Relaxed structures from a DFT study of C on P's site next to Si on In's site in InP (F-43m)

They can include metastable forms, forms that only their symmetry keeps from distorting, and reference structures, such as a clean host or a free molecule. Many lattices were held, and may come from another functional. Learned potentials proposed many of the starting structures, and made any amorphous part.

A supercell with the defect (1 C, 107 In, 107 P and 1 Si atoms), relaxed in r2SCAN:
216
Lattice="0 0 17.7201 0 17.7203 0 -17.7203 0 0" pbc="T T T"
In -14.863 2.857 -0.001
In -8.855 2.947 0.005
In -2.922 2.888 0.025
In -11.847 5.874 0.009
In -5.881 5.881 0.001
In -0.011 5.911 0.01
In -14.773 8.865 0.005
In -8.846 8.874 0.008
In -2.946 8.87 0.008
In -11.839 11.839 0.001
In -5.832 11.889 0.014
In -14.831 14.797 0.025
In -8.85 14.774 0.008
In -11.81 17.71 0.011
In -2.687 15.033 0.126
Si -0.195 17.524 0.196
P -16.466 1.254 1.339
C -1.277 16.444 1.276
P -4.306 13.415 1.429
P -4.385 1.42 1.495
P -10.336 1.473 1.479
P -13.356 4.364 1.461
P -7.361 4.408 1.481
P -1.476 4.42 1.476
P -16.247 7.384 1.479
P -10.347 7.373 1.468
P -4.426 7.383 1.475
P -13.311 10.359 1.481
P -7.345 10.375 1.46
P -1.477 10.352 1.477
P -16.3 13.335 1.494
P -10.337 13.295 1.475
P -13.301 16.244 1.477
P -7.368 16.243 1.477
In -0.127 15.032 2.688
In -2.687 17.594 2.687
In -11.827 2.945 2.946
In -5.873 2.919 2.949
In -0.025 2.889 2.922
In -14.775 5.892 2.946
In -8.851 5.899 2.945
In -11.822 8.869 2.944
In -5.897 8.876 2.947
In -0.008 8.87 2.946
In -14.801 11.847 2.948
In -8.843 11.823 2.947
In -2.942 11.869 2.941
In -5.85 14.779 2.941
In -14.831 17.695 2.923
In -8.85 17.712 2.946
In -2.952 5.904 2.952
In -11.816 14.768 2.952
P -1.43 13.414 4.306
P -4.306 16.292 4.306
P -1.494 1.419 4.385
P -13.334 1.464 4.388
P -7.373 1.467 4.424
P -16.257 4.386 4.388
P -10.341 4.422 4.42
P -4.425 4.423 4.426
P -13.298 7.379 4.42
P -7.377 7.388 4.42
P -1.475 7.383 4.426
P -16.253 10.347 4.424
P -10.332 10.343 4.42
P -4.411 10.362 4.411
P -13.297 13.294 4.426
P -7.358 13.309 4.411
P -16.3 16.226 4.385
P -10.337 16.245 4.426
In -0.014 11.888 5.832
In -5.832 17.707 5.832
In -17.717 0.003 5.892
In -11.839 -0.001 5.881
In -14.774 2.947 5.897
In -8.856 2.942 5.9
In -2.949 2.918 5.873
In -11.816 5.905 5.9
In -5.901 5.906 5.901
In -0.001 5.881 5.881
In -14.778 8.864 5.899
In -8.857 8.864 5.9
In -2.947 8.876 5.897
In -11.815 11.82 5.901
In -5.897 11.823 5.897
In -14.802 14.772 5.873
In -8.844 14.773 5.897
In -2.942 14.78 5.851
P -1.46 10.375 7.345
P -7.345 16.261 7.345
P -16.246 1.474 7.38
P -10.348 1.466 7.371
P -4.424 1.467 7.373
P -13.296 4.424 7.378
P -7.381 4.426 7.381
P -1.481 4.408 7.361
P -16.254 7.373 7.371
P -10.337 7.384 7.379
P -4.42 7.388 7.377
P -13.295 10.339 7.381
P -7.377 10.344 7.377
P -16.253 13.297 7.372
P -10.332 13.3 7.377
P -4.411 13.309 7.358
P -13.312 16.24 7.361
P -1.477 16.243 7.368
In -0.007 8.874 8.846
In -2.947 11.824 8.843
In -5.897 14.773 8.844
In -8.846 17.713 8.846
In -11.818 2.943 8.86
In -5.9 2.942 8.856
In -0.005 2.948 8.855
In -14.777 5.903 8.86
In -8.859 5.904 8.859
In -2.945 5.899 8.851
In -11.816 8.862 8.858
In -5.9 8.864 8.856
In -14.778 11.821 8.856
In -8.857 11.82 8.857
In -11.822 14.776 8.851
In -0.008 14.774 8.85
In -14.773 17.716 8.855
In -2.946 17.713 8.85
P -13.3 1.469 10.344
P -7.371 1.465 10.348
P -1.479 1.474 10.336
P -16.251 4.421 10.344
P -10.338 4.425 10.338
P -4.42 4.422 10.341
P -13.296 7.382 10.338
P -7.379 7.384 10.336
P -1.468 7.374 10.347
P -16.254 10.349 10.347
P -10.337 10.341 10.337
P -4.42 10.343 10.332
P -13.299 13.3 10.341
P -7.377 13.3 10.332
P -1.475 13.295 10.337
P -16.247 16.241 10.336
P -4.426 16.246 10.338
P -10.347 16.252 10.347
In -5.881 -0.001 11.839
In -14.778 2.943 11.827
In -8.861 2.943 11.818
In -2.946 2.945 11.828
In -11.817 5.903 11.817
In -5.901 5.905 11.815
In -0.009 5.874 11.846
In -14.777 8.86 11.817
In -8.859 8.862 11.816
In -2.945 8.869 11.821
In -11.816 11.82 11.815
In -5.901 11.82 11.815
In -0.001 11.839 11.839
In -14.775 14.774 11.828
In -8.851 14.776 11.821
In -2.952 14.768 11.816
In -11.847 17.711 11.846
In -0.011 17.71 11.809
P -16.262 1.459 13.305
P -10.344 1.469 13.3
P -4.388 1.463 13.334
P -13.297 4.423 13.297
P -7.379 4.424 13.296
P -16.251 7.376 13.299
P -10.338 7.382 13.295
P -4.42 7.38 13.298
P -13.296 10.342 13.296
P -7.381 10.34 13.294
P -1.481 10.359 13.312
P -16.257 13.332 13.334
P -10.341 13.3 13.298
P -4.426 13.295 13.297
P -7.361 16.239 13.312
P -1.476 16.244 13.3
P -1.461 4.365 13.355
P -13.356 16.26 13.356
In -11.828 2.943 14.778
In -5.897 2.947 14.773
In -14.778 5.893 14.777
In -8.861 5.903 14.777
In -2.946 5.893 14.775
In -11.818 8.86 14.777
In -5.9 8.864 14.778
In -0.005 8.866 14.772
In -14.774 11.824 14.773
In -8.856 11.821 14.778
In -2.949 11.847 14.802
In -11.827 14.774 14.775
In -5.873 14.771 14.802
In -0.026 14.798 14.831
In -8.855 17.716 14.773
In -2.923 17.695 14.832
In -14.863 0.001 14.863
In 0.001 2.857 14.863
P -7.379 1.474 16.246
P -1.479 7.385 16.247
P -16.246 10.341 16.246
P -10.336 16.241 16.247
P -13.305 1.458 16.262
P -16.262 4.416 16.261
P -10.344 4.42 16.251
P -4.388 4.386 16.257
P -13.3 7.376 16.251
P -7.371 7.372 16.255
P -10.348 10.349 16.254
P -4.424 10.347 16.253
P -13.334 13.332 16.256
P -7.373 13.296 16.253
P -1.494 13.335 16.301
P -4.385 16.225 16.3
P -1.337 1.253 16.466
P -16.466 16.381 16.466
In -5.891 0.003 17.717
In -17.717 11.828 17.717
